compound & case & theory & remark & C 1s core-level shift vs. C bound to 3 H and Si in gas-phase DMATMS after adding the work function of the adsorbate-free surface [eV] \\
\hline
bare Rh(111) & C atom (bonded to 3 H and Si; one of 3 alike) of intact adsorbed SiMe3(NMe2), coverage 1.01 per nm² & RPBE ΔSCF on r2SCAN+rVV10 geometries & not checked against measurements & -0.71 \\